DFT results

HfNiBi (space group Pmma) | r2SCAN+rVV10 | mean atomic volume: 21.8 Å³/atom
AgCo3(HPO4)2(PO4) (space group C2/c) | r2SCAN+U | conduction-band density-of-states effective mass: 21 m_e | CB effective density of states at 300 K: 2.4e+21 cm⁻³ | CB1–CB2 separation within the CBM spin channel: 0.00 eV | energy separation to the opposite-spin conduction band minimum: 0.12 eV | effective mass of a hole (m*h): 10 m_e | hole density-of-states effective mass: 7.7 m_e